Crystal, Space group, Case, Theory, Remark, Isotropic ²⁷Al hyperfine coupling a [MHz], Axial ²⁷Al hyperfine coupling b (A∥ = a + 2b) [MHz]
alpha-Al2O3, R-3c, "C on Al's site next to interstitial H, charge -1, spin 1/2, about C1 symmetry, nucleus: Al with 6 O at 1.83 to 2.02 Å, 2.94 Å from the atom with the most spin", DD-PBE0 on HSE06 geometries, this charge is never the stable one; the isotropic part lacks core polarization, 7.22, 1.04